Si₂CN₄ [Aea2], K at the Si position, with chemical potentials relative to the elements of -1.52 eV for K and -2.98 eV for Si by r2SCAN with HSE06 band edges (remark: the host itself is unstable; the chemical potentials are unsure; not converged with the cell's size; not checked against measurements) → defect formation energy ΔH_D,q (q = +2, E_F = E_V) 4.09 eV, defect formation energy ΔH_D,q (q = +1, E_F = E_V) 4.96 eV, defect formation energy ΔH_D,q (q = 0, E_F = E_V) 6.84 eV, defect formation energy ΔH_D,q (q = -1, E_F = E_V) 8.38 eV, defect formation energy ΔH_D,q (q = -2, E_F = E_V) 10.49 eV
Zn₄SeS₃ [P4̄3m], H at the S position, an ordered alloy, in the growth that favours it most, with chemical potentials relative to the elements of -0.71 eV for H and -1.97 eV for S by r2SCAN with HSE06 band edges (remark: not checked against measurements) → defect formation energy ΔH_D,q (q = +1, E_F = E_V) 0.35 eV, defect formation energy ΔH_D,q (q = -1, E_F = E_V) 4.64 eV, defect formation energy ΔH_D,q (q = -2, E_F = E_V) 8.57 eV, E_form (E_F at midgap) 1.87 eV
zinc blende GaSb [F4̄3m], Sr at the Ga position, in the growth that favours it most, with chemical potentials relative to the elements of -2.25 eV for Sr and -0.32 eV for Ga by r2SCAN+rVV10 with HSE06 band edges (remark: an unsure finite-size correction; not converged with the cell's size; not checked against measurements) → defect formation energy ΔH_D,q (q = +1, E_F = E_V) 2.65 eV, defect formation energy ΔH_D,q (q = 0, E_F = E_V) 2.78 eV, defect formation energy ΔH_D,q (q = -1, E_F = E_V) 3.00 eV, E_form (E_F at midgap) 2.56 eV
orthorhombic Sb2Se3 [Pnma], interstitial W, in the growth that favours it most, with chemical potentials relative to the elements of -0.88 eV for W by r2SCAN+rVV10 with HSE06 band edges (remark: a lower state may be missing; the guest may have taken a host atom's site; not checked against measurements) → defect formation energy ΔH_D,q (q = +2, E_F = E_V) 1.34 eV
Mg₃CdTe₄ [P4̄3m], interstitial N atom, an ordered alloy, with the pure elements as reservoirs by DFT-HSE06 (remark: a lower state may be missing; not checked against measurements) → defect formation energy ΔH_D,q (q = -3, E_F = E_V) 9.79 eV
cristobalite-like GeSe₂ [I4̄2d], Sr at the Ge position, in the growth that favours it most, with chemical potentials relative to the elements of -4.87 eV for Sr and -0.9 eV for Ge by r2SCAN+rVV10 with HSE06 band edges (remark: not converged with the cell's size; an unsure finite-size correction; not checked against measurements) → defect formation energy ΔH_D,q (q = +4, E_F = E_V) 1.91 eV, defect formation energy ΔH_D,q (q = +3, E_F = E_V) 1.82 eV
wurtzite AlN, B at the Al position, in the growth that favours it most, with chemical potentials relative to the elements of -1.72 eV for B and -2.23 eV for Al by r2SCAN with HSE06 band edges + a polaron self-interaction correction (remark: not checked against measurements) → defect formation energy ΔH_D,q (q = +1, E_F = E_V) 1.19 eV
rock salt MgO, interstitial Cr atom, in the growth that favours it most, with chemical potentials relative to the elements of 0 eV for Cr by r2SCAN with HSE06 band edges (remark: a lower state may be missing; an unsure finite-size correction; not checked against measurements) → defect formation energy ΔH_D,q (q = +5, E_F = E_V) -0.20 eV, defect formation energy ΔH_D,q (q = +4, E_F = E_V) -1.18 eV